Computed values

crystal, case, theory, "harmonic wavenumber (64-site cell, one k-point) [cm-1]"
diamond cubic silicon, "pair made of H in an interstitial position and an Au substitutional, charge +1, C1 symmetry, local vibrational mode: the highest of 2, mainly a stretch of Au-H", PBEsol at r2SCAN's lattice, 1498